DFT results

Task: estimate the DFT-r2SCAN result for Ag₂CuHf in #63.
Answer: formation energy per atom 0.05 eV per atom

Task: estimate the LDA+U, by the generalised Bloch theorem result for VO2 in I41/amd.
Answer: spin-spiral energy gain over the lowest collinear state from the generalized Bloch theorem 0.0 meV per magnetic atom

Q: What does DFT-r2SCAN give for CuGaO in #139?
A: The ρ is 5.74 g cm⁻³, the E_compound − E_competing phases is 774 meV per atom, the cohesive energy is 3.62 eV per atom and the Fermi-level density of states is 0.12 per eV per atom.

Task: estimate the r2SCAN+U result for O₅Sr₃V in #129.
Answer: mean atomic volume 14.2 Å^3/atom

Task: estimate the DFT-r2SCAN result for Mn₂O₄Si in #122.
Answer: ρ 3.92 g cm⁻³, E_compound − E_competing phases -11 meV per atom and cohesive energy 5.63 eV per atom
In the lab, Mn2O4Si (Pnma) shows a density of 4.05 g/cm³.

Q: What does r2SCAN+rVV10 give for Ga₂O₅Se in #14?
A: The formation energy per atom is -1.65 eV per atom.

Q: What does DFT-HSE06 give for IrNa₂O₆Sn in #14?
A: The theoretical VBM–CBM gap is 1.47 eV.

Task: estimate the DFT-r2SCAN result for Ga₄N₅Y in #36.
Answer: ρ 5.83 g cm⁻³, E_compound − E_competing phases 90 meV per atom and cohesive energy 4.77 eV per atom